Computed values

| Compound | Symmetry | System | Method | Result |
|---|---|---|---|---|
| trigonal Ru₂Ni | P3̄m1 | - | PBEsol | orientation-averaged ρλ product 4.352 10⁻¹⁶ Ω m²; ρ0λ within the basal plane 3.857 10⁻¹⁶ Ω m²; ρ × λ parallel to the c axis 5.853 10⁻¹⁶ Ω m²; Voigt-Reuss-Hill Poisson ratio ν_VRH 0.286; aggregate compressional wave velocity VP 6.478 km s⁻¹; shear sound speed (polycrystalline) 3.546 km s⁻¹ |
| tetragonal Au₂PtIn | I4/mmm | - | PBEsol | orientation-averaged ρλ product 9.647 10⁻¹⁶ Ω m²; ρ0λ within the basal plane 9.936 10⁻¹⁶ Ω m²; Voigt-Reuss-Hill Poisson ratio ν_VRH 0.425; aggregate compressional wave velocity VP 3.440 km s⁻¹; shear sound speed (polycrystalline) 1.239 km s⁻¹; Debye temperature from elastic constants 162.3 K |
| tetragonal Au₂AgIn | P4/mmm | - | PBEsol | orientation-averaged ρλ product 8.869 10⁻¹⁶ Ω m²; ρ0λ within the basal plane 8.508 10⁻¹⁶ Ω m²; ρ × λ parallel to the c axis 9.692 10⁻¹⁶ Ω m²; Voigt-Reuss-Hill Poisson ratio ν_VRH 0.439 |
| hexagonal YOs | P6₃/mmc | - | PBEsol | orientation-averaged ρλ product 14.88 10⁻¹⁶ Ω m²; ρ0λ within the basal plane 43.43 10⁻¹⁶ Ω m²; ρ × λ parallel to the c axis 6.428 10⁻¹⁶ Ω m²; Voigt-Reuss-Hill Poisson ratio ν_VRH 0.326; aggregate compressional wave velocity VP 4.315 km s⁻¹; shear sound speed (polycrystalline) 2.195 km s⁻¹ |
| trigonal NbWC | P3m1 | - | PBEsol | orientation-averaged ρλ product 10.69 10⁻¹⁶ Ω m²; ρ0λ within the basal plane 11.38 10⁻¹⁶ Ω m²; ρ × λ parallel to the c axis 9.533 10⁻¹⁶ Ω m²; Voigt-Reuss-Hill Poisson ratio ν_VRH 0.258; aggregate compressional wave velocity VP 6.370 km s⁻¹; shear sound speed (polycrystalline) 3.637 km s⁻¹ |
| SrAu2In | R-3m | - | PBEsol | orientation-averaged ρλ product 11.73 10⁻¹⁶ Ω m²; ρ0λ within the basal plane 9.632 10⁻¹⁶ Ω m²; ρ × λ parallel to the c axis 20.77 10⁻¹⁶ Ω m²; Voigt-Reuss-Hill Poisson ratio ν_VRH 0.306; aggregate compressional wave velocity VP 2.862 km s⁻¹; shear sound speed (polycrystalline) 1.514 km s⁻¹ |
| tetragonal ZrTiSi | P4/nmm | - | PBEsol | orientation-averaged ρλ product 11.99 10⁻¹⁶ Ω m²; ρ0λ within the basal plane 9.977 10⁻¹⁶ Ω m²; ρ × λ parallel to the c axis 20.13 10⁻¹⁶ Ω m²; E − E(P6̄2m) 20.93 meV atom⁻¹; Voigt-Reuss-Hill Poisson ratio ν_VRH 0.295 |
| tetragonal WPt₂Ni | I4/mmm | keeping the TaPt₂Ni lattice | PBEsol | orientation-averaged ρλ product 11.85 10⁻¹⁶ Ω m²; ρ0λ within the basal plane 10.07 10⁻¹⁶ Ω m²; ρ × λ parallel to the c axis 18.30 10⁻¹⁶ Ω m² |
| rhombohedral BaPd₂Au | R3̄m | - | PBEsol | orientation-averaged ρλ product 15.99 10⁻¹⁶ Ω m²; ρ0λ within the basal plane 11.73 10⁻¹⁶ Ω m²; ρ × λ parallel to the c axis 58.05 10⁻¹⁶ Ω m²; Voigt-Reuss-Hill Poisson ratio ν_VRH 0.323 |
| tetragonal HfNbSn | I4mm | - | PBEsol | orientation-averaged ρλ product 14.45 10⁻¹⁶ Ω m²; ρ0λ within the basal plane 17.23 10⁻¹⁶ Ω m²; ρ × λ parallel to the c axis 10.93 10⁻¹⁶ Ω m²; Voigt-Reuss-Hill Poisson ratio ν_VRH 0.293; aggregate compressional wave velocity VP 4.630 km s⁻¹; shear sound speed (polycrystalline) 2.507 km s⁻¹ |
| tetragonal Ti₂PtAu | P4/mmm | - | PBEsol | orientation-averaged ρλ product 6.693 10⁻¹⁶ Ω m²; ρ0λ within the basal plane 6.510 10⁻¹⁶ Ω m²; ρ × λ parallel to the c axis 7.092 10⁻¹⁶ Ω m²; Voigt-Reuss-Hill Poisson ratio ν_VRH 0.326; aggregate compressional wave velocity VP 4.712 km s⁻¹; shear sound speed (polycrystalline) 2.395 km s⁻¹ |
| rhombohedral BaSrAuGa | R3m | - | PBEsol | orientation-averaged ρλ product 35.50 10⁻¹⁶ Ω m²; ρ0λ within the basal plane 33.41 10⁻¹⁶ Ω m²; Voigt-Reuss-Hill Poisson ratio ν_VRH 0.299; aggregate compressional wave velocity VP 2.279 km s⁻¹; shear sound speed (polycrystalline) 1.219 km s⁻¹; Debye temperature from elastic constants 122.5 K |
| rhombohedral MgSc₂N | R3̄m | - | PBEsol | orientation-averaged ρλ product 17.17 10⁻¹⁶ Ω m²; ρ0λ within the basal plane 13.89 10⁻¹⁶ Ω m²; ρ × λ parallel to the c axis 32.50 10⁻¹⁶ Ω m²; Voigt-Reuss-Hill Poisson ratio ν_VRH 0.222; aggregate compressional wave velocity VP 7.012 km s⁻¹; shear sound speed (polycrystalline) 4.191 km s⁻¹ |
| rhombohedral YNi₂In | R3̄m | - | PBEsol | orientation-averaged ρλ product 9.681 10⁻¹⁶ Ω m²; ρ0λ within the basal plane 7.987 10⁻¹⁶ Ω m²; ρ × λ parallel to the c axis 16.81 10⁻¹⁶ Ω m²; Voigt-Reuss-Hill Poisson ratio ν_VRH 0.294; aggregate compressional wave velocity VP 4.060 km s⁻¹; shear sound speed (polycrystalline) 2.191 km s⁻¹ |
| rhombohedral V₂RhC | R3m | - | PBEsol | orientation-averaged ρλ product 10.22 10⁻¹⁶ Ω m²; ρ0λ within the basal plane 8.185 10⁻¹⁶ Ω m²; ρ × λ parallel to the c axis 20.30 10⁻¹⁶ Ω m²; Voigt-Reuss-Hill Poisson ratio ν_VRH 0.316; aggregate compressional wave velocity VP 7.106 km s⁻¹; shear sound speed (polycrystalline) 3.684 km s⁻¹ |
| NbCuZn2 | P4/mmm | - | PBEsol | orientation-averaged ρλ product 10.31 10⁻¹⁶ Ω m²; ρ0λ within the basal plane 8.429 10⁻¹⁶ Ω m²; ρ × λ parallel to the c axis 18.64 10⁻¹⁶ Ω m²; Voigt-Reuss-Hill Poisson ratio ν_VRH 0.311; aggregate compressional wave velocity VP 5.238 km s⁻¹; shear sound speed (polycrystalline) 2.744 km s⁻¹ |
| rhombohedral CaRhZn₂ | R3m | - | PBEsol | orientation-averaged ρλ product 14.08 10⁻¹⁶ Ω m²; ρ0λ within the basal plane 11.69 10⁻¹⁶ Ω m²; ρ × λ parallel to the c axis 23.79 10⁻¹⁶ Ω m²; Voigt-Reuss-Hill Poisson ratio ν_VRH 0.330; aggregate compressional wave velocity VP 4.067 km s⁻¹; shear sound speed (polycrystalline) 2.050 km s⁻¹ |
| tetragonal ScRhPt₂ | P4/mmm | - | PBEsol | orientation-averaged ρλ product 7.764 10⁻¹⁶ Ω m²; ρ0λ within the basal plane 7.887 10⁻¹⁶ Ω m²; ρ × λ parallel to the c axis 7.529 10⁻¹⁶ Ω m²; Voigt-Reuss-Hill Poisson ratio ν_VRH 0.277; aggregate compressional wave velocity VP 5.070 km s⁻¹; shear sound speed (polycrystalline) 2.817 km s⁻¹ |
| tetragonal HfZr₂Al | I4/mmm | - | PBEsol | orientation-averaged ρλ product 12.43 10⁻¹⁶ Ω m²; ρ0λ within the basal plane 10.16 10⁻¹⁶ Ω m²; ρ × λ parallel to the c axis 22.41 10⁻¹⁶ Ω m²; Voigt-Reuss-Hill Poisson ratio ν_VRH 0.281; aggregate compressional wave velocity VP 4.763 km s⁻¹; shear sound speed (polycrystalline) 2.628 km s⁻¹ |
| LaZrN2 | R-3m | - | PBEsol | orientation-averaged ρλ product 13.02 10⁻¹⁶ Ω m²; ρ0λ within the basal plane 13.12 10⁻¹⁶ Ω m²; ρ × λ parallel to the c axis 12.82 10⁻¹⁶ Ω m²; Voigt-Reuss-Hill Poisson ratio ν_VRH 0.238; aggregate compressional wave velocity VP 6.896 km s⁻¹; shear sound speed (polycrystalline) 4.044 km s⁻¹ |
| tetragonal TiZrInGa | P4mm | - | PBEsol | orientation-averaged ρλ product 13.09 10⁻¹⁶ Ω m²; ρ0λ within the basal plane 9.955 10⁻¹⁶ Ω m²; ρ × λ parallel to the c axis 35.44 10⁻¹⁶ Ω m²; Voigt-Reuss-Hill Poisson ratio ν_VRH 0.273; aggregate compressional wave velocity VP 5.112 km s⁻¹; shear sound speed (polycrystalline) 2.856 km s⁻¹ |
| rhombohedral MgLaAg₂ | R3̄m | - | PBEsol | orientation-averaged ρλ product 11.34 10⁻¹⁶ Ω m²; ρ0λ within the basal plane 9.503 10⁻¹⁶ Ω m²; ρ × λ parallel to the c axis 18.48 10⁻¹⁶ Ω m²; Voigt-Reuss-Hill Poisson ratio ν_VRH 0.332; aggregate compressional wave velocity VP 3.623 km s⁻¹; shear sound speed (polycrystalline) 1.819 km s⁻¹ |
| tetragonal AlRh₂Si | P4/mmm | - | PBEsol | orientation-averaged ρλ product 11.60 10⁻¹⁶ Ω m²; ρ0λ within the basal plane 13.83 10⁻¹⁶ Ω m²; ρ × λ parallel to the c axis 8.771 10⁻¹⁶ Ω m²; Voigt-Reuss-Hill Poisson ratio ν_VRH 0.330; aggregate compressional wave velocity VP 6.288 km s⁻¹; shear sound speed (polycrystalline) 3.165 km s⁻¹ |
| Hf2InS | R3m | - | PBEsol | orientation-averaged ρλ product 16.15 10⁻¹⁶ Ω m²; ρ0λ within the basal plane 12.46 10⁻¹⁶ Ω m²; ρ × λ parallel to the c axis 39.74 10⁻¹⁶ Ω m²; Voigt-Reuss-Hill Poisson ratio ν_VRH 0.317; aggregate compressional wave velocity VP 4.181 km s⁻¹; shear sound speed (polycrystalline) 2.163 km s⁻¹ |